crystal	space group	system	expt.	functional	remark	theoretical band gap [eV]
CoAgTe4	P2/m	-	-	HSE06	-	0.0
Zn3S2Te	P63mc	-	-	HSE06	-	1.2
NbCo2B2	Fmmm	-	-	PBEsol	-	0.0
MgHgS2	I-42d	-	-	HSE06	-	2.3
rhombohedral LaAlO3	-	+1.6% [0001] uniaxial strain	unstrained LaAlO3 (perovskite, R-3c): band gap 5.6 eV	r2SCAN	-	4.3
MoAs2	C2/m	(001)-plane biaxial strain: -0.8%	unstrained MoAs2 (C2/m): band gap 0 eV (a metal, no gap)	HISS	-	0.0
Ba3Ti2O7	Fmm2	-1.5% [010] uniaxial strain	-	r²SCAN+D3(BJ)+SOC	-	2.7
CaF2-type CoSi2	-	(001) biaxial strain, ε∥ = +2%, ε⊥ = 0	-	HSE06	-	0.0
tetragonal BaWO4	-	(001)-plane biaxial strain: +1%	-	DD-r²SCANH	-	7.9
VIrSi	F-43m	-	-	LDA	doubtful: the gap is so narrow that the bands may be crossed or inverted	0.1
CaZrO3	R-3	-	-	vdW-DF3-opt1	-	4.8
BaMg2AgAl	I4mm	-	-	LDA	-	0.0
CaO2	C2/c	(001) biaxial strain, ε∥ = -4.5%, ε⊥ = 0	-	GW (G₀W₀@r²SCAN)	-	6.3
ordered Sn0.2Si0.8	I-4m2	at the lattice parameters of GeSi4	-	HSE06	-	0.5
Sc2HfSnC	P4/mmm	-	-	HSE06	-	0.0
tetragonal antiperovskite Li2HOCl	-	-	-	GW (G₀W₀@HSE06)	-	8.9
ordered RuTa0.5Nb0.5N2	P3m1	at the lattice parameters of Ti2TaNbN4	-	PBEsol	-	0.0
AlInSbBi	Pmm2	-	-	HSE06	-	0.2
PbZn2SeTe2	Cm	at the lattice parameters of PbCd2SeTe2	-	HSE06	-	1.7
HfAlSi	P3212	-	-	HISS	-	0.0
Ca2ScO3Cl	P4/nmm	-	-	M06	-	6.1
LuAl	Pm-3m	-1.6% [001] uniaxial strain	-	optB86b-vdW	-	0.0
BaMg2AuAg	Fmm2	-	-	r2SCAN	-	0.0
ordered Ga0.75Al0.25As0.5Sb0.5	P3m1	-	-	M08-SO	-	1.7